First-principles data

zinc-blende Si0.5Ge0.5, nearest-neighbor Vac_Si–H_i pair, an ordered alloy, charge -1, C3v symmetry by r2SCAN (remark: the ground state's spin is unsure; another spin is lower in r2SCAN) -> bond length H-Ge (at the defect, 64-site cell, one k-point) 1.538 Å, net spin moment 2 μB